DFT results

Calculations on hexagonal barium platinate (BaPtO3) in P63mc, #186 with an optimally tuned hybrid with spin-orbit coupling yield a calculated energy gap of 3.89 eV.